DFT results

According to r2SCAN, CaAgSbO4 (space group I-4) (on the lattice of CaAgAsO4) has a calculated band gap of 1.15 eV.
According to HSE06, YLa2C3O9F3 (space group Amm2) has a calculated band gap of 6.59 eV.
At the PBE0 level, ordered Sn0.5Ge0.5S0.25Se0.75 (space group Pm) shows a calculated band gap of 1.59 eV.
At the HISS level, zinc gallate (space group Cmcm) shows a calculated band gap of 5.07 eV.